Calculated properties

[HSE] BeGaNS (space group P3m1): n-type Fermi surface complexity factor N_v*K* from HSE06 = 1.1, minimum eigenvalue of the electron effective mass tensor at the HSE06 level = 0.28 m_0, effective mass m* of electrons along the axis of largest mass from the HSE06 hybrid functional = 1.71 m_0, minimum vertical separation between the two lowest conduction bands near the CBM (HSE06) = 1.12 eV, assured HSE06 conduction-band complexity factor = 1.1, assured HSE06 electron DOS effective mass = 0.42 m_0
[HSE] Sr9Cd4Bi8Te (space group Pbam): calculated VBM–CBM gap = 0.20 eV